ferroelectric orthorhombic HfO<sub>2</sub>, Al-Zr pair (Al<sub>Hf</sub>–Zr<sub>Hf</sub>) / HSE06 (remark: the host may rearrange around Al_Hf–Zr_Hf(+2); the host may rearrange around Al_Hf(+1)) / binding energy (positive if they attract) (Fermi level at the host's own trapped hole's level) 0.07 eV
rhombohedral B4C in R-3m, B vacancy, site 18h at 0.17 0.83 0.14 / r²SCAN with HSE06 band edges / zero phonon line (hole capture at charge -1) 1.47 eV / relaxation energy (hole capture at charge -1) 0.24 eV / mean phonon energy (hole capture at charge -1) 86 meV / lower bound on the Huang Rhys factor (hole capture at charge -1) 2.7 / classical barrier to nonradiative capture (hole capture at charge -1) 1.61 eV / emission peak if radiative (hole capture at charge -1) 1.23 eV
CaSnF<sub>6</sub> in Fm-3m, cubic, interstitial F (F<sub>i</sub>) / r²SCAN with HSE06 band edges / zero phonon line (electron capture at charge 0) 5.13 eV / relaxation energy (electron capture at charge 0) 2.71 eV / mean phonon energy (electron capture at charge 0) 53 meV / lower bound on the Huang Rhys factor (electron capture at charge 0) 50.7 / classical barrier to nonradiative capture (electron capture at charge 0) 0.54 eV / emission peak if radiative (electron capture at charge 0) 2.42 eV
SbP<sub>5</sub>O<sub>14</sub> in Pnma, orthorhombic, F dopant on an O site (F<sub>O</sub>), Wyckoff 4c, x = 0.47, y = 0.25, z = 0.17 / HSE06 (remark: further charges may be stable) / transition level above valence band (+1/-1) 3.88 eV / transition level below conduction band (+1/-1) 2.44 eV
Cu2O in Pn-3m, Zn migration by the interstitial mechanism, cuprite, charge +2 / r2SCAN (remark: In r2SCAN a form with the displaced host atom further from the guest, or the host further rearranged, lies up to 0.1 eV below the lowest compact form; The lowest form's or the saddle's largest moves, in the smaller cell and then in HSE06, add up to over 0.8 Å, so HSE06's value is less sure) / migration barrier (in all three dimensions) 0.33 eV
Ca(SCN)<sub>2</sub> in C2/c, monoclinic, interstitial N (N<sub>i</sub>) / r²SCAN with HSE06 band edges / unpaired electrons (charge +1) 0.00 / unpaired electrons (charge 0) 1 / unpaired electrons (charge -1) 0.00 / unpaired electrons (charge -2) 1 / unpaired electrons (charge -3) 0.00
Sr(N<sub>3</sub>)<sub>2</sub>(011) slab in Fddd, orthorhombic, terminated by N over N, N and Sr / r2SCAN / surface energy 0.24 J/m²
Sm<sub>3</sub>Ir<sub>2</sub>Si<sub>2</sub>(010) slab in Cmcm, orthorhombic, terminated by 2 Sm over Ir / r2SCAN / surface energy 1.24 J/m²